First-principles data

Q: What does PBEsol give for FeSn₂H₆ (No. 225)?
A: The calculated band gap is 0.0 eV.

Task: estimate the SCAN result for a two-dimensional crystal of As₂S₃ (+2% uniaxial strain in its plane, at right angles to a shortest lattice vector).
Answer: ionization potential 6.0 eV